At the r²SCAN level, magnesium substituting for bismuth in ferroelectric Ta₂Bi₂SrO₉ (remark: this charge state isn't settled) shows a closest magnesium–oxygen distance, charge state +3 of 1.96 angstrom and a displacement of Mg from the lattice site in charge state +3 of 0.50 angstrom.
According to r²SCAN, magnesium substituting for titanium in rhombohedral TiBaO₃ has a closest magnesium–oxygen distance, charge state 0 of 2.01 angstrom, a displacement of Mg from the lattice site in charge state 0 of 0.25 angstrom, a closest magnesium–oxygen distance, charge state -1 of 2.08 angstrom, a displacement of Mg from the lattice site in charge state -1 of 0.14 angstrom, a closest magnesium–oxygen distance, charge state -2 of 2.11 angstrom and a displacement of Mg from the lattice site in charge state -2 of 0.12 angstrom.